Computed values

| Compound | Space group | Case | Method | WF [eV] |
|---|---|---|---|---|
| Sc4ZrNi5 | P4/mmm | (101) surface, 9.2 Å film | r2SCAN meta-GGA | 3.71 |
| (010) Mg8Ag2In surface | Imm2, #44 | 7.1 Å slab | r2SCAN meta-GGA | 3.64 |